First-principles data

According to r2SCAN, β-tin nitride [P63/m, no. 176] (remark: doubtful) has a hole conductivity effective mass (directional harmonic mean) of 2.685 m₀.
At the PBEsol level, Nb2TiVS8 [Cm] (+2% biaxial strain in the (001) plane) shows a cell volume per atom of 21.3 Å3/atom.
At the PBE+D3(BJ) level, antimony sulfobromide (SbSBr) [Pnma, no. 62] (+2.25% (001) biaxial strain, out-of-plane dimension fixed) shows a strain energy per atom of 4.398 meV atom⁻¹ and an average in-plane stress (σxx + σyy)/2 (tensile > 0) of 1.193 GPa.
At the PBEsol level, PdNi3Si4 [Pm] shows a cell volume per atom of 12.5 Å3/atom.